Simulation summary

| compound | space group | system | method | work function [eV] |
|---|---|---|---|---|
| Sr2Cu | I4/mcm | (101) surface, 7.7 Å film | DFT (r2SCAN) | 2.5 |